Si-site Sc paired with an interstitial O atom in 4H-SiC (4H polytype, charge 0, spin 1/2, on the quasi-cubic site of Si, about Cs symmetry, nucleus: Si with 1 O at 1.66 Å and 3 C at 1.84 to 1.86 Å, 2.66 Å from the atom with the most spin) was studied in HSE06 hybrid DFT (remark: the isotropic part lacks core polarization), where its isotropic hyperfine constant a(²⁹Si) equals -34.8 MHz and its anisotropic part b of the silicon-29 hyperfine interaction (where A∥ = a + 2b) equals -4.51 MHz.
Within HSE06 on r2SCAN geometries, an O atom (bonded to 4 In; 3.46 Å from the defect) at interstitial H (charge +1; as a hydroxyl; nearest metals Ga at 2.2 Å, In at 2.6 Å, In at 3.0 Å, Ga at 3.1 Å and In at 3.2 Å) in amorphous ternary oxide containing indium and gallium in a mole ratio of 3 to 1 (remark: such values missed their lab check; a learned potential made the glass) is found to have a ¹⁷O C_Q of 1.86 MHz.